{"formula": "Nb₈Mo₆FeNi", "sg": "Fmmm, no. 69", "xc": "MACE-MPA-0 (machine-learned potential)", "volume [Å3/atom]": 16.4}
{"formula": "TaNiGa", "sg": "P-62m", "xc": "PBEsol", "E_f [eV per atom]": -0.37}
{"formula": "Sn₂Ge₄SeTe₅", "sg": "P3m1, no. 156", "case": "Bi atom occupying a Sn lattice site (Bi_Sn) (3-fold site), 1 in 6", "xc": "PBEsol", "ΔE_sub [eV]": 0.66}
{"formula": "Ca₆Mg₂O", "sg": "Fm3̄m, no. 225", "case": "P atom occupying an O lattice site (P_O), 1 in 4", "xc": "HSE06", "ΔE_sub [eV]": 2.95}